DFT results

RPBE predicts that Al diffusion along the Σ11 (113)[1-10] symmetric tilt grain boundary in fcc Cu (remark: the same calculation in r2SCAN missed its lab check) has an activation enthalpy of diffusion in the [1-10] direction, including any defect formation enthalpy of 1.12 eV, an activation enthalpy of diffusion in the [33-2] direction, including any defect formation enthalpy of 1.53 eV, a change in diffusion activation energy from bulk to boundary (direction of lowest activation energy) of -0.51 eV and a difference between grain-boundary and bulk activation energies plus segregation energy (lowest-barrier direction) of -0.57 eV.